Computed values

CoHf6Sb2 [P-62m]
functional: DFT (r2SCAN)
Hf 5d partial density of states at the Fermi level per eV per Hf atom: 0.62
Co 3d partial density of states at the Fermi level per eV per Co atom: 0.65
Sb 5s partial density of states at the Fermi level per eV per Sb atom: 0.004
Sb 5p partial density of states at the Fermi level per eV per Sb atom: 0.043